Simulation summary

According to HSE06 on r²SCAN+rVV10 geometries, a vertical stack of 4 WS2 monolayers arranged as AbA CaC AbA BaB (stacking order: bottom → top, anions: uppercase) (remark: not checked against measurements) has a contribution of layer 1 from the bottom to the conduction band minimum of 0.00 %, a contribution of layer 2 from the bottom to the conduction band minimum of 100 %, a contribution of layer 3 from the bottom to the conduction band minimum of 0.00 % and a contribution of layer 4 from the bottom to the conduction band minimum of 0.00 %.